With r2SCAN+rVV10 with HSE06 band edges, we obtain for a ZrGe2 (010) contact on YOF (0001) (remark: this method failed a lab check: a barrier's change between two metals on one substrate) a barrier height ΦBn of 1.82 eV and a barrier height ΦBp of 4.84 eV.